Computed values

At the r²SCAN+U level, LiNi2FeO4 in Cmmm shows a net magnetization of 0.62 μB per atom. At the PBE level, Mn2RuPt in I4/mmm, No. 139 shows a net magnetization of 0.00 μB per atom. According to HSEsol, CsNaS in P4/nmm, No. 129 has a net magnetization of 0.00 μB per atom. According to r²SCAN+rVV10, Cs4Nb2O7 in P-3m1, No. 164 has a net magnetization of 0.00 μB per atom.